{"compound": "amorphous Si3N4 with 4.3 NH2 and 4.3 NH per nm², carrying the product of N-H* + MoF6 → N-MoF5* + HF", "system": "reaction MoF5* + H2 → MoHF4* + HF, 1.16 nm² cell", "method": "HSE06-D3(BJ)//r2SCAN+rVV10", "remark": "not checked against measurements; its edge-sharing tetrahedra may be unusually reactive; one patch of a glass that a learned potential made; the precursor's own reaction is doubtful; the saddle may be that of another motion; the slab has a lower form", "activation barrier (from the adsorbed state) [eV]": 0.98, "transition-state energy (relative to the separated reactants) [eV]": 0.88}
{"compound": "uncovered Ru(0001) surface", "system": "reaction GeH4 → GeH3* + H* (dissociative adsorption), 1.01 nm² cell", "method": "r2SCAN+rVV10", "remark": "this method missed its lab check on barriers; no saddle was found", "activation barrier (from the start of the path) [eV]": 0.00}
{"compound": "Si(111) capped by a monolayer of H, one on each topmost Si", "system": "etch step (*Si)SiH2Cl + HF(g) → *SiH + SiH2ClF(g) (HF breaking the last Si-Si back bond), 1.15 nm² cell", "method": "ωB97M-V//r2SCAN+rVV10 with a CCSD(T) cluster correction", "remark": "r2SCAN+rVV10 missed its lab check on barriers", "activation barrier (from the adsorbed state) [eV]": 1.84, "transition-state energy (relative to the separated reactants) [eV]": 1.63, "reverse barrier (from the adsorbed products) [eV]": 2.90}
{"compound": "clean GaAs (110) facet", "system": "reaction Zn(CH3)2(g) → ZnCH3* + CH3* (dissociative adsorption; ZnCH3 goes to the As atom and CH3 to the Ga atom) at two top atoms that surface each other across a trough (bare Ga and bare As), 1.35 nm² cell", "method": "ωB97M-V//r2SCAN+rVV10", "remark": "r2SCAN+rVV10 missed its lab check on barriers", "activation barrier (from the adsorbed state) [eV]": 0.10, "transition-state energy (relative to the separated reactants) [eV]": -0.58, "reverse barrier [eV]": 0.30, "overall barrier (largest rise from any state to a later one) [eV]": 0.10}
{"compound": "amorphous SiO₂ (1.4 free OH per nm²)", "system": "ligand transfer O* + Hacac → O-H* + acac*, which hands acac to a top Si atom (originally bonded to 4 O), 1.45 nm² cell", "method": "rev-vdW-DF2//r2SCAN+rVV10", "remark": "not checked against measurements; a higher saddle may lie on the way; a lower path may exist; one patch of a glass that a learned potential made; the barrier may be largely the molecule's release from another site; the site is in a strained three-membered ring; the surface is metastable, as it has a lower form", "activation barrier (from the adsorbed state) [eV]": 1.71, "transition-state energy (relative to the separated reactants) [eV]": 0.23, "reverse barrier [eV]": 1.15}
{"compound": "AlN(101̄0) passivated with NH₂ on Al and H on N, one on each top-layer atom", "system": "reaction N-H* + ZrCp(NMe2)3 → N-Zr(C5H5)(NMe2)2* + HNMe2 (first ligand exchange), 0.93 nm² cell", "method": "ωB97M-V//r2SCAN+rVV10", "remark": "r2SCAN+rVV10 missed its lab check on barriers", "activation barrier (from the adsorbed state) [eV]": 0.99, "transition-state energy (relative to the separated reactants) [eV]": -0.04, "reverse barrier (from the adsorbed products) [eV]": 0.35}
{"compound": "native copper oxide modeled as Cu₂O(100) with 5.6 bridging OH nm⁻²", "system": "reaction C6H6N* + H* → aniline at a full inhibitor layer of aniline (bound by aniline + OH* → C6H6N* + H2O; 4.2 per nm²), 1.43 nm² cell", "method": "rev-vdW-DF2//r2SCAN+rVV10", "remark": "r2SCAN+rVV10 missed its lab check on layers' densities and losses; a higher saddle may lie on the way", "activation barrier [eV]": 1.34}
{"compound": "Ge(100)-(2×1), with one Cl on each dimer atom", "system": "etch step (*Ge)2GeCl2 + Cl2(g) → (*Ge)GeCl3 + *GeCl (Cl2 breaking the Ge-Ge back bond; once the site has reacted with 1 Cl2), 1.28 nm² cell", "method": "r2SCAN+rVV10", "remark": "this method missed its lab check on barriers; a lower path may exist; includes the strain of a crowded layer", "activation barrier (from the adsorbed state) [eV]": 0.41, "transition-state energy (relative to the separated reactants) [eV]": 0.19, "reverse barrier [eV]": 2.44, "overall barrier (largest rise from any state to a later one) [eV]": 0.41}
{"compound": "Si₀.₅Ge₀.₅(100)-(2×1) slab with one H adsorbed on each atom of the surface dimers", "system": "reaction Si-H* + Ge2H6 → Si-GeH2(GeH3)* + H2, 1.22 nm² cell", "method": "rev-vdW-DF2//r2SCAN+rVV10", "remark": "r2SCAN+rVV10 missed its lab check on barriers; one random arrangement of the alloy", "activation barrier (from the adsorbed state) [eV]": 1.94, "transition-state energy (relative to the separated reactants) [eV]": 1.60}
{"compound": "amorphous TiO₂ with 4.1 OH/nm²", "system": "reaction C4H12NOSi* + H* → C4H13NOSi at a full inhibitor layer of bis(dimethylamino)dimethylsilane (bound by SiMe2(NMe2)2 + H* → SiC4H12N* + C2H7N; 2.0 per nm²), 1.46 nm² cell", "method": "rev-vdW-DF2//r2SCAN+rVV10", "remark": "r2SCAN+rVV10 missed its lab check on layers' densities and losses; a higher saddle may lie on the way; one patch of a glass that a learned potential made", "activation barrier [eV]": 0.84}
{"compound": "bare Mo(110)", "system": "reaction MoCl5 → MoCl5* (between the inhibitors) at a full inhibitor layer of butanal (bound by butanal → C4H7O* + ½ H2; 5.9 per nm²), 1.54 nm² cell", "method": "rev-vdW-DF2//r2SCAN+rVV10", "remark": "not checked against measurements; the adsorbed precursor is ionized, so this holds only at about one per cell; the inhibitors move aside, over an unknown barrier; the top may be a constrained point on the way into the layer", "activation barrier (from the adsorbed state) [eV]": 1.23}
{"compound": "clean mixed-dimer InP(001)-(2×4) surface", "system": "reaction H2S(g) → SH* + H* (dissociative adsorption; SH goes to the In atom and H to the P atom) at the two atoms of one dimer (bare In and bare P), 2.77 nm² cell", "method": "rev-vdW-DF2//r2SCAN+rVV10", "remark": "r2SCAN+rVV10 missed its lab check on barriers", "activation barrier (from the adsorbed state) [eV]": 0.33, "transition-state energy (relative to the separated reactants) [eV]": -0.13, "reverse barrier [eV]": 0.85}
{"compound": "Cl-terminated Si(001)-(2×1) under +3.0% biaxial strain", "system": "reaction Sn (second layer) + Si (top layer) → Sn (top layer) + Si (second layer) (direct exchange between the top two layers; the two bonded atoms swap places directly, with no adatom or vacancy to help), 2.51 nm² cell", "method": "RPBE//r2SCAN+rVV10", "remark": "not checked against measurements", "activation barrier [eV]": 3.07, "reverse barrier [eV]": 3.05}
{"compound": "m-HfO₂(1̄11) fluorinated to 18.3 F per nm²", "system": "ligand transfer F* + BCl3 → Cl* + BFCl2, which hands Cl to a top Hf atom (originally bonded to 5 F and 3 O; already with 1 Cl in place of as many F), 1.31 nm² cell", "method": "rev-vdW-DF2//r2SCAN+rVV10", "remark": "r2SCAN+rVV10 missed its lab check on barriers; a lower path may exist; a surface atom is also pulled from its site; the starting surface has a lower form; the surface is metastable, as it has a lower form", "activation barrier (from the adsorbed state) [eV]": 0.83, "transition-state energy (relative to the separated reactants) [eV]": 0.51, "reverse barrier (from the adsorbed products) [eV]": 0.85, "overall barrier (largest rise from any state to a later one, desorption included) [eV]": 0.83}
{"compound": "bare Si(001)-2×1 surface", "system": "reaction Te (adatom) + Si (top layer) → Te (top layer) + Si (adatom) (an adatom's exchange into the top layer), 2.36 nm² cell", "method": "r2SCAN+rVV10", "remark": "not checked against measurements; a structure isn't fully relaxed", "activation barrier [eV]": 1.96, "reverse barrier [eV]": 1.12}
{"compound": "bare titanium (0001) facet", "system": "etch step ClF3(g) → Cl (on 3 Ti) + 3 F (each on 3 Ti) (ClF3 breaking its Cl-F bond), 1.19 nm² cell", "method": "r2SCAN+rVV10", "remark": "not checked against measurements; no saddle was found; r2SCAN+rVV10's magnetism here may be an artefact", "activation barrier (from the start of the path) [eV]": 0.00}
{"compound": "amorphous Al₂O₃ with 7.2 OH/nm²", "system": "reaction O-H* + RuCp2 → O-Ru(C5H5)* + CpH (RuCp2 = bis(cyclopentadienyl)ruthenium), 1.11 nm² cell", "method": "optB88-vdW//r2SCAN+rVV10", "remark": "r2SCAN+rVV10 missed its lab check on barriers; one patch of a glass that a learned potential made; the slab has a lower form", "activation barrier (from the adsorbed state) [eV]": 1.99, "transition-state energy (relative to the separated reactants) [eV]": 0.97}
{"compound": "amorphous Ta2O5 with 4.7 OH per nm²", "system": "reaction O-H* + Ru(chd)(CO)3 → O-Ru(CO)3(chd·H)* (Ru(chd)(CO)3 = tricarbonyl(1,3-cyclohexadiene)ruthenium), 1.27 nm² cell", "method": "HSE06-D3(BJ)//r2SCAN+rVV10", "remark": "r2SCAN+rVV10 missed its lab check on barriers; one patch of a glass that a learned potential made; the slab has a lower form", "activation barrier (from the adsorbed state) [eV]": 1.45, "transition-state energy (relative to the separated reactants) [eV]": 0.16}